crystal, symmetry, theory, net magnetization [μB/atom]
Ca1 Ce3 Cs3 S8, R-3m, r2SCAN+rVV10, 0.00
Cl6 Co2 Cu1, C2/c, r2SCAN+U+rVV10, 0.00
Cs1 F6 Ir1, P-1, DFT (r2SCAN), 0.00
Cu1 Ni4 Y1, Cmmm, DFT (r2SCAN), 0.14